Computed values

rev-vdW-DF2//r2SCAN+rVV10 run on α-cristobalite SiO2(101) with 4.9 single Si-OH groups per nm², etch step (*NH)3SiF + HF(g) + NH3(g) → (*NH)2SiF2 + *NH2 + NH3(g) (HF breaking the Si-N back bond, with NH3 as the proton's relay; NH in place of three of the site's O neighbours), simulation cell with a 1.63 nm² cross-section parallel to the surface (remark: not checked against measurements) finished: E_rxn, isolated reactants to isolated products = -0.39 eV, best-site net reaction energy including product desorption, relative to the separated reactants = -0.62 eV, reaction energy from the separated reactants to the adsorbed products, before desorption = -0.99 eV, product desorption energy = 0.60 eV
HSE06-D3(BJ)//r2SCAN+rVV10 run on (2×1)-reconstructed Si0.5Ge0.5(100) surface with each dimer atom terminated by one hydrogen atom, etch step H(g) → H (on the site's neighbour Si), with the surface's Ge-Si parted (the first reaction of H• near the Si-Si back bond of (*GeH)(*Si)2SiH), near the site: one Si that starts bonded to Si at 2.35, Ge at 2.38, Ge at 2.40 and Ge at 2.41 Å, 1.22 nm² cell (remark: not checked against measurements; one random arrangement of the alloy) finished: reaction energy from separated reactants to product = -1.08 eV
optB88-vdW//rev-vdW-DF2 run on dissociation of adsorbed CoCl2 into adsorbed CoCl and Cl on the Co-covered, Si-terminated CoSi2(111) surface (5.4 Co nm⁻²), 1.12 nm² of surface per periodic cell (remark: this method puts whole depositions too far uphill) finished: ΔE_rxn (species adsorbed separately) = 0.17 eV
r2SCAN+rVV10//rev-vdW-DF2 run on step in which adsorbed Ir(CH2CHCH2)(CO)3 and adsorbed O react to give adsorbed Ir(CH2CHCH)(CO)3 and adsorbed OH on Ir(100) (remark: this method puts whole depositions too far uphill) finished: ΔE_rxn (species adsorbed separately) = -0.58 eV
HSE06-D3(BJ)//r2SCAN+rVV10 run on H/Ge(001)-(2×1), reaction Cl(g) + H* → HCl(g) (abstraction by a radical) at a surface Sn atom next to Ge, cell cross-section 2.56 nm² parallel to the surface (remark: not checked against measurements) finished: energy of reaction between isolated reactants and isolated products = -1.74 eV, reaction energy from separated reactants to adsorbed products, before desorption = -1.98 eV, desorption energy of the gaseous product = 0.24 eV
RPBE//rev-vdW-DF2 run on surface reaction HCOOH(ads) → HCO(ads) + OH(ads) on C6H6-covered Mo(110) (1.7 C6H6 per nm²), 1.75 nm² of surface per periodic cell (remark: not checked against measurements) finished: ΔE_rxn (species adsorbed separately) = -1.22 eV
HSE06-D3(BJ)//r2SCAN+rVV10 run on Si(100)-(2×1), with one F on each dimer atom, etch step (*Si)2(*SiF)GeF + F(g) → (*Si)(*SiF)GeF2 + *Si• (F• breaking the Ge-Si back bond, from the Ge side; Ge in place of the reacting Si atom), 1.18 nm² cell (remark: not checked against measurements; its electronic state is in doubt) finished: reaction energy from the separated reactants to the product = -2.65 eV
r2SCAN+rVV10//rev-vdW-DF2 run on the reaction Cu(cod)* → Cu(cyclo[CCH2CH2CHCHCH2CH2CH])* + H* on Al/Cu-terminated θ-CuAl2(101), cod: 1,5-cyclooctadiene (remark: this method puts whole depositions too far uphill) finished: ΔE_rxn (species adsorbed separately) = -0.12 eV